First-principles data

band alignment (HSE06, as a correction to r2SCAN+rVV10) gives the (001) surface of RbInCl2F2 (P4/mmm) a limiting barrier from InP by HSE06 of 0.91 eV, a barrier for electrons from InP by HSE06 at the most stable face of 0.91 eV and a barrier for holes from InP by HSE06 at the most stable face of 2.56 eV.
band alignment (HSE06, as a correction to r2SCAN+rVV10) gives the (001) surface of Hg2Br2ClF (Cm) a limiting barrier from InP by HSE06 of -0.60 eV, a barrier for electrons from InP by HSE06 of -0.60 eV and a barrier for holes from InP by HSE06 of 2.23 eV.